Simulation summary

Li4FeO(PO4)2 (C2/m)
functional: r2SCAN+U
DOS(E_F): 0.11 per eV per atom

PbTiO3-type Bi2ZnVO6
functional: r2SCAN+U
electron effective mass m_n* (density of states): 0.41 m₀
effective conduction band density of states (300 K): 6.6e+18 cm^-3
energy distance to the next-lowest conduction band with the same spin orientation: 0.65 eV
effective mass of a hole (m*_h): 4.2 m₀
hole density-of-states effective mass: 7.6 m₀
hole effective density of states (Nv) at 300 K: 5.3e+20 cm^-3

Na3I2Br (Immm)
functional: r2SCAN+rVV10
electron effective mass: 0.30 m₀

Ni2Ge3O8 (C2/m)
functional: r2SCAN+U
bulk modulus divided by modulus of rigidity: 2.11
longitudinal acoustic velocity: 6.90 km/s
v_t: 3.72 km/s
v_m: 4.15 km/s
Debye temperature (Θ_D): 570 K
κ_L,min: 1.7 W/mK

MnFe3(PO4)4 (Pm)
functional: r2SCAN+U
net spin moment: 0.0 μ_B/atom

ZrCu9In2 intermetallic (R-3m)
functional: r2SCAN
n(In 5p) per atom summed over filled states: 2.6
occupied In 5p band centre relative to E_F: -3.76 eV

Li3ErSb2 (lithium erbium antimonide) (P-3m1)
functional: r2SCAN
electric field gradient V_zz at Sb: 0.40 ×10²¹ V/m²
(V_xx − V_yy)/V_zz at the Sb site: 0.00
magnitude of C_Q(Sb): 5.31 MHz
highest ν_NQR(Sb): 1.59 MHz

Sc2Ni3 intermetallic (Immm)
functional: r2SCAN
CIE 1976 lightness: 80
a* (CIELAB colour): 2
b* (CIELAB color): 2
CIE 1976 a,b chroma: 3

BaCuCrS3 (Cmcm)
functional: r2SCAN
computed band gap: 0.3 eV

ZrTi2O6 (Cm)
functional: r2SCAN
shear modulus G: 66.0 GPa
Young's modulus: 176 GPa
Poisson ratio: 0.33
density ρ: 4.52 g/cm³
bulk modulus B: 175 GPa
A^U: 0.87
experimental value: ZrTi2O6 (srilankite, Pbcn): density 4.77 g/cm³

Cs4InBr7 (cesium indium bromide) (C2)
functional: r2SCAN+rVV10
average Bader volume of Cs: 40.1 Å^3
average Bader volume of In: 17.5 Å^3
average Bader volume of Br: 42.8 Å^3

RuRh9Pt2 intermetallic (P4/mmm)
functional: r2SCAN
average Bader volume of Ru: 13.4 Å^3
average Bader volume of Rh: 13.6 Å^3
average Bader volume of Pt: 15.8 Å^3